{"compound": "Ba3Ir2O9 (0001)", "space_group": "R-3m, rhombohedral", "method": "DFT (r2SCAN)", "surface formation energy [J/m^2]": 0.44}
{"compound": "CaPb3Se4 (110)", "space_group": "Pm-3m, cubic", "method": "r²SCAN+rVV10", "surface formation energy [J/m^2]": 0.51}